DFT results

Compound & Space group & Case & Functional & Remark & Calculated energy gap [eV] \\
\hline
tetragonal Ta2Ni3 & P4/nmm & - & optPBE-vdW & - & 0.00 \\
monoclinic Ca2Pd2Ga & C2/c & (0 1 0) face, 5.6 Å slab & HSE & - & 0.00 \\
tetragonal ScNi4As2 & P42/mnm & (0 0 1) face, 3.7 Å slab & r²SCAN & - & 0.00 \\
Sc2In2GaN5 & C2/m & (110) surface, 12.1 Å film & HISS & - & 2.04 \\
BSe & Fmm2 & sheet, 4 layers & HISS & - & 3.45 \\
tetragonal CaCuAl & I4/mmm & (1 0 0) face, 4.3 Å slab & r²SCAN & - & 0.00 \\
tetragonal YScCu & P4/nmm & (1 0 0) face, 11.1 Å slab & HSE & - & 0.00 \\
Hf3ZrC2Sn2 & P3m1 & (11-20) surface, 6.6 Å film & HSE & - & 0.00 \\
monoclinic Ta5Pt & C2/m & - & HSE & - & 0.00 \\
YCd3 & Immm & - & GGA-PBEsol & - & 0.00 \\
triclinic Be2AlGaSi2N6 & P1 & - & HSE & - & 6.14 \\
rhombohedral InAlTe3 & R3m & nanosheet, 1-layer & optB88-vdW & - & 0.00 \\
V4Pd5 & - & (001) film, about 7 Å thick & HSE & - & 0.00 \\
tetragonal Hf8Ru2CoRh & I4/mmm & - & rVV10 & - & 0.00 \\
tetragonal Be4CdTe5 & I-4m2 & - & GGA-PBEsol & - & 1.64 \\
monoclinic TlInF3 & C2/m & (0 1 0) face, 8.7 Å slab & DFT-LDA & - & 1.99 \\
Sr4Pd4Au4As4Bi3Sb & I4mm & - & GGA-PBEsol & - & 0.00 \\
orthorhombic ordered Cd0.5Hg0.5S & Pna21 & (1 0 0) face, 10.8 Å slab & HSE & - & 1.81 \\
orthorhombic Li2MnBr2Cl2 & Pmm2 & - & GW (G0W0 from r2SCAN) & - & 5.78 \\
cubic NbSeI & F-43m & (0 0 1) face, 10.7 Å slab & HSE03+SOC & - & 0.89 \\
MnPt2Al & P4/mmm & - & DFT-LDA & not the ground state & 0.00 \\
monoclinic PbAl2TiO6 & C2/c & - & HSEsol+SOC & - & 4.48 \\
monoclinic In3P2As & Cc & (0 1 0) face, 6.3 Å slab & HSE & - & 1.23 \\
rhombohedral BiScO3 (bismuth scandate) & R3c & - & HSE03 & - & 3.99 \\